Simulation summary

BEEF-vdW gives a neutral Zr vacancy (14-fold site) in Zr6PdBi2 (space group P31m) (27-atom cell) a density of states within about 0.4 eV of the Fermi level of 0.920 states/eV per atom. r2SCAN+D3(BJ) predicts that the (100) surface of Na3VBr6 (space group C2) (10.1 Å film) (remark: doubtful: the cells may differ in a second way, such as a distortion that only some of them made, so their differences needn't come from the stated change) has an electron affinity of 5.88 eV.